Calculated properties

trigonal KFeO6Cl (No. 149) | DFT (PBEsol) | formation energy: -0.58 eV/atom
monoclinic Se2F (No. 12) | r²SCAN+D3(BJ) | formation energy: -0.56 eV/atom
tetragonal ScTaP2 (No. 141) | PET-OMAD-S (machine-learned potential) | formation energy: -1.09 eV/atom
tetragonal MgAu2GeO4 (No. 82) | MACE-MPA-0 (machine-learned potential) | formation energy: -1.15 eV/atom